Computed values

amorphous InGaZnO4 (a-InGaZnO4), O atom (bonded to 1 In, 1 Ga and 1 Zn at 1.89 to 2.02 Å), quenched structure 7, no defects
functional: HSE06 on r²SCAN geometries
remark: such values missed their lab check; a learned potential made the glass
nuclear quadrupole coupling constant C_Q of ¹⁷O: 5.13 MHz